Calculated properties

crystal	functional	remark	calculated gap with tail states [eV]
amorphous Si52La43Ti5 oxynitride with 38% N	HSE06 hybrid DFT	a learned potential made the glass	3.933
melt-quenched amorphous Si₀.₆₈Al₀.₂₁Ta₀.₁₁O₁.₉₅	r2SCAN meta-GGA	a learned potential made the glass	3.952
melt-quenched amorphous Si₀.₄₉Al₀.₂₇Sc₀.₁₅Ti₀.₀₉O₁.₇₉	HSE06 hybrid DFT	a learned potential made the glass	4.653
melt-quenched amorphous Al₀.₅Si₀.₅O₁.₇₅	r2SCAN meta-GGA	a learned potential made the glass	4.550
melt-quenched amorphous Si₀.₉₁Al₀.₀₉O₁.₉₅₅	HSE06 hybrid DFT	a learned potential made the glass	6.321
melt-quenched amorphous Si₀.₄₉Y₀.₄₃Mg₀.₀₈O₁.₇₀₅	r2SCAN meta-GGA	a learned potential made the glass	4.652
melt-quenched amorphous Al₀.₆₆Si₀.₂₅Sc₀.₀₉O₁.₆₂₅	HSE06 hybrid DFT	a learned potential made the glass	5.621
melt-quenched amorphous Si₀.₅₈Sr₀.₂₃Ta₀.₁₉O₁.₈₆₅	HSE06 hybrid DFT	a learned potential made the glass	5.279
melt-quenched amorphous Al₀.₅₆Y₀.₃₄Si₀.₁O₁.₅₅	HSE06 hybrid DFT	a learned potential made the glass	5.258
melt-quenched amorphous Al₀.₄₅Si₀.₃₆La₀.₁₉O₁.₆₈	r2SCAN meta-GGA	a learned potential made the glass	4.236
melt-quenched amorphous Al₀.₆₉Si₀.₃₁O₁.₆₅₅	HSE06 hybrid DFT	a learned potential made the glass	5.393
amorphous Si58Y31Al11 oxide	HSE06 hybrid DFT	a learned potential made the glass	5.688